{"formula": "amorphous In-Ga-Zn oxide (In:Ga:Zn = 2:1:3)", "case": "Zn atom (neighbours O at 1.97, 2.10, 2.12 and 2.14 Å; H at 1.65 Å; nearest metal Zn at 2.67 Å; 1.65 Å from the defect) at an O vacancy holding one H (charge -1; as H on metal; the missing O was bonded to 1 In and 3 Zn; nearest metals In at 1.6 Å, Zn at 2.0 Å, Zn at 2.0 Å, Zn at 2.2 Å and Zn at 3.1 Å)", "xc": "LAK ΔSCF on r²SCAN geometries", "remark": "not checked against measurements; a learned potential made the glass; it may ionize in a larger cell; metals trap two of the electrons, and in HSE06 such forms are almost never as stable as charge +1; without the cell's charged background, about 0.2 eV higher per unit of positive charge", "zinc 2p core-level binding energy minus its mean value in the film without defects [eV]": -0.18}
{"formula": "Ti(N(CH3)2) adsorbed on Al-terminated Al3Ti(110) precovered with 8.6 C per nm²", "case": "1.4 nm² cell", "xc": "rev-vdW-DF2", "remark": "this method missed its lab check on clean surfaces; the surface itself rearranges; the layer rearranges into a lower form than its reference; the program warned about an electronic state; the layer has a lower arrangement that the search missed; may include a further rebuilding of the surface", "shift in adsorption energy vs. the clean surface (positive if weaker) [eV]": -2.02}
{"formula": "CH3C(CH)OH(a) → CH3C(CH)O(a) + H(a) on the Ir(100) facet", "xc": "RPBE//rev-vdW-DF2", "activation barrier relative to the adsorbed reactant [eV]": 0.43}
{"formula": "amorphous In-Ga-Zn oxide (In:Ga:Zn = 3:1:1)", "case": "O atom (bonded to 3 In and 1 Zn; 2.70 Å from the defect) at an O vacancy holding one H (charge -1; as H on metal; the missing O was bonded to 2 In, 1 Ga and 1 Zn; nearest metals Zn at 2.0 Å, Ga at 2.1 Å, In at 2.3 Å, In at 2.5 Å and In at 3.2 Å)", "xc": "r²SCAN", "remark": "such values missed their lab check; a learned potential made the glass; it may ionize in a larger cell; metals trap two of the electrons, and in HSE06 such forms are almost never as stable as charge +1", "C_Q(¹⁷O) [MHz]": -2.54, "EFG tensor asymmetry": 0.24}
{"formula": "zinc-blende InP", "sg": "F-43m", "case": "As on In's site, net spin 0 μB at charge +2 and 1 μB at charge +1", "xc": "HISS", "remark": "such values missed their lab check", "emission FWHM at 0 K for electron capture in charge state +2 [eV]": 0.21, "spectral width of the emission at T = 0 K (h⁺ capture, initial q = +1) [eV]": 0.20}
{"formula": "C_O defect near the interface between amorphous HfO2 and the amorphous InGa3Zn2O8 beneath it", "case": "1.9 Å into the amorphous InGa3Zn2O8 from interface 1", "xc": "TASK", "remark": "one site in one model; the glass itself may hold the carrier; includes a wider rearrangement of the stack; the same calculation in HSE06 missed its lab check", "Et − Ev (+4/+2), a-InGa3Zn2O8 [eV]": 2.57, "Et − Ev (+2/-2), a-InGa3Zn2O8 [eV]": 2.56}
{"formula": "a-Ga2O3", "case": "Ga atom (bonded to 5 O; 3.27 Å from the defect) at an O vacancy holding two H (charge 0; as two H on metals; the missing O was bonded to 3 Ga; nearest metals Ga at 1.9 Å, Ga at 2.2 Å, Ga at 2.6 Å, Ga at 2.7 Å and Ga at 2.9 Å)", "xc": "HSE06 on r²SCAN geometries", "remark": "such values missed their lab check; a learned potential made the glass", "C_Q(⁷¹Ga) [MHz]": 12.1}
{"formula": "(Ca, Ti)-codoped w-GaN with Ca on 8.33% and Ti on 8.33% of cation sites", "case": "(0001) film at +2% biaxial strain, one quasi-random Ga40Ca4Ti4N48 cell, uniform polarization reversal through the layered hexagonal structure", "xc": "PBEsol", "remark": "not checked against measurements", "polarization switching barrier [meV per formula unit]": 334.8, "ΔE between final and initial polarization states, E_final − E_initial, with dopants kept on their original sites [meV per formula unit]": 8.5, "ferroelectric polarization Ps along c, half of the total reversal 2P_s [μC/cm2]": 119.6}
{"formula": "amorphous Si3N4 with 4.3 NH2 and 4.3 NH per nm²", "case": "etch step (*N)SiF3 + HF(g) + NH3(g) → *NH + NH3(g) + SiF4(g) (HF breaking the last Si-N back bond, with NH3 as the proton's relay; once the site has reacted with 2 HF), at the Si that starts bonded to F at 1.57, F at 1.58, F at 1.59 and N at 1.68 Å, whose 1.68 Å bond breaks, 1.16 nm² cell", "xc": "transition-state theory on RPBE//r²SCAN+rVV10", "remark": "r2SCAN+rVV10 missed its lab check on barriers; a higher saddle may lie on the way; a lower path may exist; its edge-sharing tetrahedra may be unusually reactive; one patch of a glass that a learned potential made; one site of one small amorphous model; the reference surface relaxed to a lower form; the surface is metastable, as it has a lower form", "log10(k/s⁻¹) for barrier crossing from the adsorbed state at 25 °C": -36.2, "log10(k/s⁻¹) for barrier crossing from the adsorbed state at 250 °C": -15.6, "log10(k/s⁻¹) for barrier crossing from the adsorbed state at 600 °C": -4.6}
{"formula": "amorphous In-Ga-Zn-O (In:Ga:Zn = 1:4:1)", "case": "O atom (neighbours Ga at 1.84 Å (which has 4 O), Zn at 1.99 Å (4 O), In at 2.11 Å (6 O); 2.58 Å from the defect) at an O vacancy (charge 0; the missing O was bonded to 2 Ga and 1 Zn; nearest metals Ga at 1.5 Å, Ga at 1.6 Å, Zn at 2.2 Å, Zn at 3.6 Å and Zn at 3.6 Å), 1 eV broadening, energy scale calibrated to ZnO's measured peak", "xc": "LAK with a full core hole on r²SCAN geometries", "remark": "not checked against measurements; a learned potential made the glass", "σ_peak (O K-edge absorption, 1st of 4 peaks) [Mb]": 1.08, "cross section at the 2nd of 4 maxima in the O K-edge NEXAFS [Mb]": 0.87, "oxygen K-edge X-ray absorption cross section at peak 3 of 4 [Mb]": 0.54, "O K-edge absorption cross section at the 4th of 4 peaks [Mb]": 0.41}
{"formula": "bare hexagonal La2O3(0001)", "case": "F atom (bonded to 4 La of the surface) of reacted MoF6 (split into F5MoO (with O from the slab, on La) and F (on La)), coverage 0.83 per nm²", "xc": "HSE06 ΔSCF on r²SCAN+rVV10 geometries", "remark": "not checked against measurements; other products may be lower; a little less sure, as it converged slowly", "F 1s binding energy shift relative to F bonded to Mo in gas-phase MoF6 [eV]": -4.02}
{"formula": "α-gallium nitride", "case": "Be-on-Ga substitution neighboring a P-on-N substitution, charge +1, C1 symmetry, local vibrational mode: the 2nd highest of 8", "xc": "HSE06 at r²SCAN's lattice", "ω_harm [cm^-1]": 807}
{"formula": "Hf2Si2O5N2 (amorphous)", "case": "one He atom, at one cell's lowest site, centred 2.75 Å from the nearest atom of the undisturbed glass, closest contact He to O 2.76 Å", "xc": "rev-vdW-DF2 on r²SCAN+rVV10 geometries", "remark": "not checked against measurements; a learned potential made the glass", "incorporation energy relative to the isolated gas species (negative if bound) [eV]": -0.03}
{"formula": "AlN(10-10), with one OH on each top Al and one H on each top N, after adsorbing 8.6 HF per nm²", "case": "removal of one surface atom as AlF3(g), 0.93 nm² cell", "xc": "rev-vdW-DF2//r²SCAN+rVV10", "remark": "not checked against measurements; a rebuilt layer, which a real surface needn't reach; an upper bound; the starting surface has a lower form", "E_rem, lowest value among the sites found, any ligands sourced from the surface [eV]": 3.70}
{"formula": "(Ba, Zr) co-substituted perovskite SrTiO3 (4 Ba on Sr sites and 4 Zr on Ti sites per 8 formula units)", "case": "one quasi-random cell, stress-free, space group P1, pseudocubic axes a ≤ b ≤ c, single domain at 0 K and fixed strain", "xc": "LDA", "remark": "the same calculation in r2SCAN+rVV10 missed its lab check; the cell is polar, so this may be a frozen ferroelectric's response; omits the quantum motion that keeps real SrTiO3 non-polar", "lowest principal value of the static dielectric constant κ": 54.4, "principal static dielectric constant ε2 (ε1 ≤ ε2 ≤ ε3)": 62.2, "maximum static dielectric eigenvalue ε_max": 74.1}
{"formula": "ligand-exchange pathway from SiCl3CH3 + Al(CH3)3 to SiCl2(CH3)2 + Al(CH3)2Cl in the gas phase", "xc": "transition-state theory with Eckart tunneling on CCSD(T)//ωB97X-D3(BJ)", "remark": "not checked against measurements", "log10 k_HPL at 100 °C (k in cm³/molecule/s)": -28.0, "log10 k_HPL at 200 °C (k in cm³/molecule/s)": -25.4, "log10 k_HPL at 300 °C (k in cm³/molecule/s)": -23.6, "log10 k_HPL at 400 °C (k in cm³/molecule/s)": -22.4}
{"formula": "Sc(acac)3 adsorbed on Al/Sc-terminated Al3Sc(111) precovered with 6.9 H per nm²", "case": "2.03 nm² cell, acac: acetylacetonate", "xc": "r²SCAN+rVV10//rev-vdW-DF2", "remark": "the same calculation in rev-vdW-DF2 missed its lab check on clean surfaces; the search may have missed a lower arrangement of the layer", "adsorbate binding energy (negative = attractive) [eV]": -2.32, "shift in adsorption energy vs. the clean surface (positive if weaker) [eV]": 0.79}
{"formula": "supported Pt_6 cluster on bare TiC(100)", "case": "lowest form found, unreacted with the surface", "xc": "r²SCAN+rVV10", "remark": "this method missed its lab check; a larger cell may hold a lower, longer shape", "energy per atom to break the cluster up completely into isolated adatoms on the surface [eV]": 0.68, "E_(N−1) + E1 − EN (adsorbed clusters and isolated adatom) [eV]": 0.79, "energy per atom above the bulk-metal reference [eV]": 0.58, "binding energy per atom relative to free atoms (positive = bound) [eV]": 5.53, "E_4 + E_2 − EN (adsorbed clusters, N the total number of atoms) [eV]": 1.42, "E_3 + E_3 − EN (adsorbed clusters, N the total number of atoms) [eV]": 1.26}
{"formula": "gaseous InBr3(py)", "case": "name: tribromo(pyridine)indium", "xc": "G0W0@ωB97X-D3(BJ)//ωB97X-D3(BJ)", "remark": "not checked against measurements", "binding energy of occupied level 14, counted from the highest, with levels of like energy grouped [eV]": 21.9, "binding energy of occupied level 15, counted from the highest, with levels of like energy grouped [eV]": 22.9, "binding energy of occupied level 16, counted from the highest, with levels of like energy grouped [eV]": 23.4, "binding energy of occupied level 17, counted from the highest, with levels of like energy grouped [eV]": 24.9, "binding energy of occupied level 18, counted from the highest, with levels of like energy grouped [eV]": 25.1, "binding energy of occupied level 19, counted from the highest, with levels of like energy grouped [eV]": 25.6}
{"formula": "hafnon (hafnium silicate)", "case": "Y-on-Hf substitution neighboring an Y-on-Hf substitution, charge 0, spin 1, about C2h symmetry, nucleus: O with 1 Si at 1.62 Å, 1 Hf at 2.10 Å and 1 Y at 2.33 Å, 2.88 Å from the atom with the most spin, mean of 4 alike", "xc": "DD-PBE0 on HSE06 geometries", "Fermi contact hyperfine coupling a_iso of ¹⁷O [MHz]": -1.03, "anisotropic part b of the ¹⁷O hyperfine interaction (A∥ = a_iso + 2b) [MHz]": -1.51, "¹⁷O CQ [MHz]": -3.35, "spin-up minus spin-down electron count in the atom's Voronoi cell [electrons]": 0.015}
{"formula": "zinc-blende BP", "sg": "F-43m", "case": "interstitial Al, charge +2, 1 unpaired electron, no free-carrier scattering, 1e20 defects/cm³", "xc": "r²SCAN + T-matrix and Boltzmann transport", "remark": "this method missed its lab check on dopants that give free carriers; leaves out scattering by the defect's spin or reorientation; the force constants are rough; sensitive to a small gap between the defect's levels", "lattice thermal conductivity at 300 K with defect scattering from force-constant changes only (defect mass neglected) [W/(m·K)]": 277}
{"formula": "F at a subsurface interstitial site of Al-terminated RuAl(100)", "case": "the most weakly bound atom of an adsorbed layer of 9.8 F atoms/nm² (7 per cell), with the others left on the surface, most stable site up to 2.15 Å deep", "xc": "rev-vdW-DF2", "remark": "this method missed its lab check on pure metals", "relative energy (on-surface fluorine taken as zero) [eV]": 2.48}
{"formula": "dissociative electron capture by gaseous TiCl4(OH2) to form the TiCl4⁻ anion and neutral H2O", "xc": "CCSD(T)//ωB97X-D3(BJ)", "remark": "not checked against measurements; some of this molecule's thresholds have a large triples correction", "thermochemical threshold at 0 K [eV]": -2.42}
{"formula": "rutile SnO2", "sg": "P42/mnm", "case": "Hg on Sn's site, net spin 1 μB at charge +1 and 2 μB at charge 0", "xc": "r²SCAN", "remark": "one charge would lose its carrier to a band; such values missed their lab check", "energy of the effective phonon mode at charge +1, 1D configuration coordinate for the +1/0 transition [meV]": 39, "relaxation energy in charge state 0, from the equilibrium geometry of charge state +1 [eV]": 0.75, "Huang–Rhys S of the final charge state 0 after a vertical transition at the geometry of charge state +1": 14, "energy of the effective phonon mode at charge 0, 1D configuration coordinate for the +1/0 transition [meV]": 43, "emission FWHM at 0 K for electron capture in charge state +1 [eV]": 0.51}
{"formula": "a 6-atom Sn cluster on monolayer h-BN", "case": "unreacted with the surface", "xc": "rev-vdW-DF2", "remark": "the same calculation in r2SCAN+rVV10 missed its lab check", "E(heaped or upright) − E(flat-lying) [eV]": -1.28}
{"formula": "α-cristobalite SiO2(101) with 4.9 single silanols per nm²", "case": "reaction O-H* + Ta(NtBu)(NMe2)3 → O-Ta(NtBu)(NMe2)2* + HNMe2 (first ligand exchange), 1.63 nm² cell", "xc": "r²SCAN+rVV10", "saddle-point distance R(H···N) of the bond formed in the reaction [Å]": 1.31, "saddle-point distance R(Ta···O) of the bond formed in the reaction [Å]": 3.59, "saddle-point distance R(O···H) of the bond broken in the reaction [Å]": 1.19, "saddle-point distance R(Ta···N) of the bond broken in the reaction [Å]": 2.09, "lower bound for the imaginary frequency ν‡ at the saddle point [cm^-1]": 500}
{"formula": "zinc-blende cadmium telluride", "case": "Cl-on-Te substitution neighboring a Cd vacancy, charge -1, atom: Cl with 3 Cd at 2.74 Å, part of the defect", "xc": "HSE06 ΔSCF on r²SCAN geometries", "remark": "such values missed their lab check, which had only other elements", "Cl 2p XPS chemical shift vs. Cl on the Te site (q = +1) [eV]": -0.54}
{"formula": "gas-phase dissociative ionization e⁻ + Nb(SiMe3)F4 → Nb(SiMe3)F3⁺ (rearranged) + F + 2 e⁻", "xc": "ωB97M-V//ωB97X-D3(BJ)", "remark": "not checked against measurements; a ground state's spin is unsure", "thermochemical threshold at 0 K [eV]": 12.25}
{"formula": "Al(Me-amd) adsorbed on Al/Cu-terminated η2-CuAl(001) (axes b < c < a)", "case": "Me-amd: N,N'-dimethylacetamidinate", "xc": "rev-vdW-DF2", "shortest interfacial Al–Cu bond, adsorbate Al to surface Cu [Å]": 2.38, "shortest adsorbate-surface Al-Al bond length [Å]": 2.88, "shortest interfacial N–Al bond, adsorbate N to surface Al [Å]": 2.03, "shortest interfacial C–Al bond, adsorbate C to surface Al [Å]": 2.09, "Al–N bond distance in the adsorbate [Å]": 1.98, "longest C-N bond length in the adsorbate [Å]": 1.53}
{"formula": "the reaction SiHCl3* → SiHCl2* + Cl* on Si-terminated NiSi2(111) precovered with 8.7 Cl per nm²", "case": "1.15 nm² cell", "xc": "harmonic transition-state theory on r²SCAN+rVV10//rev-vdW-DF2", "remark": "the same calculation in rev-vdW-DF2 missed its lab check on clean surfaces' barriers; the surface itself rearranges; the layer rearranges into a higher form than its reference, and a lower one may exist; an adsorbed state may be short-lived; the barrier may be too high, as the path starts above the reactants' lowest state", "common logarithm of the rate constant of the back reaction in s⁻¹ per site, at 300 °C and unit coverages": 3.3}
{"formula": "isolated Au adatom on Hf(0001)", "xc": "r²SCAN+rVV10", "remark": "this method missed its lab check on metal adatoms; the program warned about an electronic state; the slab's magnetism may be an artefact", "energy of adsorption from the free atom (negative for stable adsorption) [eV]": -4.885}
{"formula": "a single N adatom on bare GaAs(110)", "xc": "r²SCAN+rVV10", "remark": "this method missed its lab check on barriers; the adatom is metastable, as it's lower once it enters or rearranges the surface; it may sink or react before it hops", "surface migration energy by the hopping mechanism, second easiest direction [eV]": 2.037}